First-principles data

| compound | symmetry | case | theory | valence band maximum below the vacuum level [eV] |
|---|---|---|---|---|
| CdSnWO6 | P42nm | (100) surface, 7.3 Å film | HISS | 9.24 |
| pyrite-type PbO2 | Pa-3 | (110) surface, 5.7 Å film | SG4 | 6.39 |
| ordered Sn0.8Ge0.2Te | R-3m, no. 166 | (11-20) facet, 8.8 Å slab | mBEEF | 4.64 |
| HgSbP | P3m1, no. 156 | (11-20) facet, 9.6 Å slab | PBEsol+D3 | 4.28 |
| FeBi2HfO6 | P21/c | (010) surface, 6.0 Å film | HSE06 | 4.32 |
| BiSBr | P21/m | sheet, 3 layers | r2SCAN+D3(BJ) | 6.65 |
| Mo2RuTe4 (molybdenum ruthenium telluride) | P-1, no. 2 | (1 0 0) facet, 13.8 Å slab | r2SCAN | 4.72 |
| Ca2Cu2AsSb | P-6m2 | (11-20) surface, 6.4 Å film | r2SCAN | 4.29 |